fluorinated β-Ga₂O₃(010), θ(F) = 11.6 nm⁻², ligand transfer F* + AlCl(CH3)2 → CH3* + AlFCl(CH3), which hands CH3 to a top Ga atom (originally bonded to 3 F and 2 O; already with 1 CH3 in place of as many F), periodic surface cell, 1.37 nm² in area
functional: r2SCAN+rVV10
remark: the ligand ends on another atom; the surface is metastable, as it has a lower form
zero-point correction to the reaction energy (from the separated reactants to the separated products): 0.04 eV